Simulation summary

Formula & Case & Theory & Remark & Length of the new Si-S bond in the product [Å] & Length of the new H-O bond in the product [Å] \\
\hline
amorphous SiO2 with 4.1 OH per nm² & reaction OH* + MeSH → SMe* + H2O (MeSH = methanethiol), 1.45 nm² cell & r²SCAN+rVV10 & one patch of a glass that a learned potential made; the reference surface relaxed to a lower form; the slab has a lower form & 2.10 & 0.97 \\